TaSi$_{2}$ on 4H-SiC(000$\bar{1}$) by r²SCAN with HSE06 band edges (remark: this method failed its lab check) → barrier height Φ$_{Bn}$ 1.29 eV, barrier height Φ$_{Bp}$ 1.85 eV; vs experiment: TaSi2 on SiC (6H): Schottky barrier for electrons 1.2 eV ((0001) face, n-type, Si-face, as-deposited sputtered contact)
Co2P on InAlAs2(110) by r²SCAN with HSE06 band edges (remark: this method failed its lab check) → barrier height Φ$_{Bn}$ 0.23 eV, barrier height Φ$_{Bp}$ 1.13 eV
cubic LaPb$_{3}$(111)/monoclinic Ag$_{2}$SiS$_{3}$(10$\bar{1}$) contact by r²SCAN+rVV10 with HSE06 band edges (remark: this method failed a lab check: a barrier's change between two metals on one substrate) → barrier height Φ$_{Bn}$ 0.22 eV, barrier height Φ$_{Bp}$ 2.29 eV
P63/mmc Zr3Al3C5(0001) on R-3 CrCl3(0001) by r²SCAN+rVV10 with HSE06 band edges (remark: this method failed a lab check: a barrier's change between two metals on one substrate) → barrier height Φ$_{Bn}$ 1.21 eV, barrier height Φ$_{Bp}$ 2.70 eV
Er$_{3}$Si$_{5}$ on Si(001), with segregated W by r²SCAN with HSE06 band edges (remark: this method failed its lab check; 4f levels left out) → barrier height Φ$_{Bn}$ 0.32 eV, barrier height Φ$_{Bp}$ 0.80 eV
body-centered cubic Na(100)/cubic ScN(100) contact by r²SCAN+rVV10 with HSE06 band edges (remark: this method failed a lab check: a barrier's change between two metals on one substrate) → barrier height Φ$_{Bn}$ -0.18 eV, barrier height Φ$_{Bp}$ 1.10 eV
Sr(111)/Li$_{2}$O(111) (antifluorite type) by r²SCAN+rVV10 with HSE06 band edges → barrier height Φ$_{Bn}$ 3.49 eV
monolayer MoSe2 on Pt3Sn(111) by r²SCAN+rVV10 with HSE06 band edges (remark: this method failed a lab check: a barrier's change between two contacts, against spectra) → barrier height Φ$_{Bn}$ 0.828 eV, barrier height Φ$_{Bp}$ 0.977 eV
I4/mmm WSi2(101) on Cmc21 Al4CO4(010) by r²SCAN+rVV10 with HSE06 band edges (remark: this method failed a lab check: a barrier's change between two metals on one substrate) → barrier height Φ$_{Bn}$ 1.60 eV, barrier height Φ$_{Bp}$ 3.61 eV
R-3m PdCoO2(0001) on I41/amd TiO2(101) by r²SCAN+rVV10 with HSE06 band edges (remark: this method failed a lab check: a barrier's change between two metals on one substrate) → barrier height Φ$_{Bn}$ 0.20 eV, barrier height Φ$_{Bp}$ 3.39 eV
HfSi$_{2}$ on InGaP$_{2}$(001) by r²SCAN with HSE06 band edges (remark: this method failed a lab check: a barrier's change between two contacts on one III–V crystal; this method failed a lab check: a barrier's change between two nitrides or other such compounds on Si or Ge) → barrier height Φ$_{Bn}$ 0.88 eV, barrier height Φ$_{Bp}$ 0.86 eV
V$_{2}$AlC on α-Ga$_{2}$O$_{3}$(0001) by r²SCAN with HSE06 band edges (remark: this method failed its lab check) → barrier height Φ$_{Bn}$ 0.78 eV, barrier height Φ$_{Bp}$ 3.84 eV